DFT results

Formula  Space group  Case  Functional  Remark  Shortest argon-oxygen distance [Å]  Shortest argon-ruthenium distance [Å]  Distance between the Ar atom and the closest O site of the perfect lattice [Å]  Argon hopping distance [Å]
RuO2  P42/mnm  Ar migration by the interstitial mechanism, at the highest saddle for diffusion along [001], Ar next to 6 O and 6 Ru  r²SCAN  run without spin, though r2SCAN would give the crystal moments  2.25  2.36  1.63  0.70